According to HSE06, a Si dangling bond with three N back-bonds and added SH near the Si3N4 interface on the polar faces of GaN (GaN(000-1)/a-Si3N4, N face, interface 2, distance 5.1 Å into a-Si3N4) (remark: one site in one model; the site was built around H, so may be tight; a lower structure may be missing; not checked against measurements) has an E_bind (>0 = bound) relative to free SH•, charge 0 before and after of 2.29 eV and a binding energy (positive if bound) relative to a free SH radical, Fermi level at the CBM of GaN of 2.00 eV.

According to r2SCAN, a Si dangling bond (backed by three C) with added SH near the interface of nitrided SiO2 on the polar faces of 4H-SiC (0.7 Å into the 4H-SiC from interface 1, the Si face, (0001), of 4H-SiC against nitrided SiO2) (remark: one site in one model; the site was built around H, so may be tight; a lower structure may be missing; its depth differs with its charge; not checked against measurements) has an E_bind (>0 = bound) relative to free SH•, charge 0 before and after of 3.30 eV, a binding energy (positive if bound) relative to a free SH radical (Fermi level at the VBM of 4H-SiC) of 2.23 eV, a binding energy (positive if bound) relative to a free SH radical (Fermi level at mid-gap of 4H-SiC) of 3.30 eV and a binding energy (positive if bound) relative to a free SH radical (Fermi level at the CBM of 4H-SiC) of 3.14 eV.